Computed values

Compound & System & Theory & Remark & Core-level O 1s binding-energy shift (relative to its element's mean in the defect-free film) [eV] \\
\hline
a-InGaZnO4 (cooling rate 270 K/ps) & O atom (neighbours Ga at 1.87 Å (which has 4 O), Ga at 1.94 Å (5 O), Zn at 1.99 Å (6 O), Ga at 2.17 Å (4 O); 2.43 Å from the defect) at interstitial H (charge -1; as H on metal; nearest metals Ga at 1.6 Å, Ga at 2.2 Å, In at 2.2 Å, Ga at 2.8 Å and Zn at 3.0 Å) & r2SCAN ΔSCF & not checked against measurements; a learned potential made the glass; usually not the lowest form at this charge; without the cell's charged background, about 0.2 eV higher per unit of positive charge & 0.20 \\